First-principles data

crystal, symmetry, method, result
SrLa2SnC, P4/mmm, r2SCAN, interband contribution to ε_2 at 0.5 eV 24; interband contribution to ε_2 at 0.75 eV 17; interband contribution to ε_2 at 1 eV 16; interband contribution to ε_2 at 1.25 eV 15; interband contribution to ε_2 at 1.5 eV 14; interband contribution to ε_2 at 2 eV 12
FrK2Ag3As2, R-3m, HSE06, computed direct band gap 1.52 eV; computed electronic band gap E_g with SOC included 1.41 eV; computed smallest same-k valence-to-conduction gap with SOC 1.41 eV